Simulation summary

According to r²SCAN+U, the interchange of one Si atom and one V atom in VSiO₉P₂ (P4/ncc, no. 130) (charge: 0) has a formation energy of a pair of neighbouring anti-site defects of 3.55 eV.

According to r²SCAN+rVV10, the (101) surface of BaMnSbF (P4/nmm) (ending in Ba over MnF) has a surface energy per unit area of 0.8 J/m².

At the DFT-r2SCAN level, a (100) slab of Cu₃EuPb₂Sr₂O₈ (P4/mmm, no. 123) (outermost layer Pb₂Cu₂O₄, subsurface Sr₂EuCuO₄ and, on the other side, outermost layer Sr₂EuCuO₄, subsurface Pb₂Cu₂O₄) shows a mean surface excess energy per unit area of 0.87 J/m² and a directionally averaged mean tensile surface stress f of 1.5 N/m.

According to DFT-r2SCAN, a (001) slab of potassium dimolybdate (K₂Mo₂O₇) (P-1, no. 2) (outermost layer O, subsurface K) has an out-of-plane displacement of outer oxygen atoms (positive away from the slab centre) of 0.02 angstrom.